{"formula": "otherwise hydrogen-terminated Si(111) surface", "case": "reaction SiHCl3(g) → SiHCl2* + Cl* (dissociative adsorption) at two neighbouring top atoms (bare Si and bare Si), 1.15 nm² supercell", "xc": "transition-state theory on RPBE//r2SCAN+rVV10", "remark": "r2SCAN+rVV10 missed its lab check on barriers", "log10 of the rate of crossing the barrier in s⁻¹ (from the gas at 1 Torr, per free site, 400 °C)": -2.9, "log10 of the rate of crossing the barrier in s⁻¹ (from the gas at 1 Torr, per free site, 600 °C)": -1.8, "log10 of the rate of crossing the barrier in s⁻¹ (from the gas at 1 Torr, per free site, 800 °C)": -1.1, "log10 of the rate of crossing the barrier in s⁻¹ (from the gas at 1 Torr, per free site, 1000 °C)": -0.6}
{"formula": "amorphous SiO2 with 1.4 free OH per nm²", "case": "ligand transfer O* + NbCl5 → O-NbCl4* + Cl*, which hands Cl to a top Si atom (originally bonded to 4 O), 1.45 nm² cell", "xc": "transition-state theory on HSE06-D3(BJ)//r2SCAN+rVV10", "remark": "not checked against measurements; a higher saddle may lie on the way; a lower path may exist; one patch of a glass that a learned potential made; the site is in a strained three-membered ring; the surface is metastable, as it has a lower form", "log10 of the rate of crossing the barrier in s⁻¹ (from the gas at 1 Torr, per free site, 150 °C)": 0.7, "log10 of the rate of crossing the barrier in s⁻¹ (from the gas at 1 Torr, per free site, 250 °C)": 0.6, "log10 of the rate of crossing the barrier in s⁻¹ (from the gas at 1 Torr, per free site, 350 °C)": 0.5, "log10 of the rate constant of crossing the barrier in s⁻¹ (from the adsorbed state, 150 °C)": 1.5, "log10 of the rate constant of crossing the barrier in s⁻¹ (from the adsorbed state, 250 °C)": 3.6, "log10 of the rate constant of crossing the barrier in s⁻¹ (from the adsorbed state, 350 °C)": 5.0}